First-principles data

With rVV10, we obtain for NbWS3Se (space group No. 156) a heat of formation of -0.9 eV atom⁻¹.
Calculations on Sc2HfInC (space group P4/mmm) with r2SCAN+rVV10 (remark: doubtful: it includes the strain energy of another functional's geometry) yield a heat of formation of -0.8 eV atom⁻¹.
Calculations on Al2Sc2Zr (space group No. 139) with DFT-HSE06 yield a heat of formation of -0.2 eV atom⁻¹.
Calculations on Na2LiFe3O6 (space group No. 12) with DFT-r2SCAN yield a heat of formation of -1.8 eV atom⁻¹.
With DFT-HSE06, we obtain for PtIrSi (space group P4/nmm) a heat of formation of -0.6 eV atom⁻¹.
Calculations on TaReS3Se (space group No. 156) with SCAN+rVV10 yield a heat of formation of -0.7 eV atom⁻¹.
Calculations on MgLa2ZrO6 (space group No. 12) with DFT-r2SCAN yield a heat of formation of -3.6 eV atom⁻¹.
With r2SCAN+D3(BJ), we obtain for Zr3TiP2S4 (space group No. 6) a heat of formation of -1.7 eV atom⁻¹.
With PBEsol+SOC, we obtain for CsRbV2N4 (space group F-43m) a heat of formation of -0.8 eV atom⁻¹.
Calculations on CdAuSn (space group No. 216) with DFT (LDA) yield a heat of formation of -0.2 eV atom⁻¹.
With DFT-r2SCAN, we obtain for Ba2CuO2I (space group No. 166) a heat of formation of -2.2 eV atom⁻¹.
With DFT-r2SCAN, we obtain for NiPt5Cu4Ga2 (space group No. 12) a heat of formation of -0.4 eV atom⁻¹.
With SevenNet-l3i5 (machine-learned potential), we obtain for CaCu2Ge2 (space group No. 139) a heat of formation of -0.4 eV atom⁻¹.
Calculations on Mg3Zr (space group No. 187) with DFT-PBEsol yield a heat of formation of 0.0 eV atom⁻¹.
Calculations on Pd2CuZn5 (space group No. 139) with DFT (LDA) yield a heat of formation of -0.3 eV atom⁻¹.
Calculations on BaLaZn2Ge2 (space group No. 164) with DFT-PBEsol yield a heat of formation of -0.6 eV atom⁻¹.
With DFT-PBEsol, we obtain for FeCo2InGa3 (space group C2/m) (remark: doubtful) a heat of formation of -0.1 eV atom⁻¹.
Calculations on Y3GaAlN5 (space group No. 107) with r2SCAN+rVV10 (remark: doubtful: it includes the strain energy of another functional's geometry) yield a heat of formation of -1.3 eV atom⁻¹.
Calculations on Ga7P2AsSb4 (space group No. 160) with vdW-DF-C09 (remark: doubtful: it includes the strain energy of another functional's geometry) yield a heat of formation of -0.2 eV atom⁻¹.
With DFT (LDA), we obtain for ZrTi5Zn2In4 (space group I4mm) (remark: doubtful: it includes the strain energy of another functional's geometry) a heat of formation of -0.2 eV atom⁻¹.
With WC, we obtain for CdPtSn (space group No. 216) a heat of formation of -0.3 eV atom⁻¹.
With DFT (LDA), we obtain for CoTaO3 (space group No. 148) (remark: doubtful: it includes the strain energy of another functional's geometry) a heat of formation of -2.1 eV atom⁻¹.
Measurements on InAsO4 (phase not stated) find a formation enthalpy of -233.8 kcal/mol (298 K). Calculations on InAsO4 (space group No. 88) with SCAN+rVV10 yield a heat of formation of -1.7 eV atom⁻¹.
With PET-OMat-S (machine-learned potential), we obtain for Pd4Se7S (space group No. 156) (remark: doubtful: it includes the strain energy of another functional's geometry) a heat of formation of -0.3 eV atom⁻¹.